Simulation summary

## Ga on Al's site near the interface of Al2O3 on cation-terminated In0.5Ga0.5As(001), 3.3 Å into the amorphous Al2O3 from interface 2, the lower cation-terminated (001) face of In0.5Ga0.5As against Al2O3, at a site bonded to 5 O
HSE06 hybrid DFT results
remark: one site in one model; shallow levels aren't counted; includes a wider rearrangement of the stack
q (E_VBM ≤ EF ≤ E_CBM, In0.5Ga0.5As): 0.00 e